| Compound | Case | Functional | Length of the newly formed Ga–F bond in the product [Å] |
|---|---|---|---|
| bare GaAs(110) | etch step *GaF + F2(g) → *GaF-F + F (on 1 As), where F is shared with Ga (F2 splitting its F-F bond; once the site has reacted with 1 F2), 1.35 nm² cell | r²SCAN+rVV10 | 2.03 |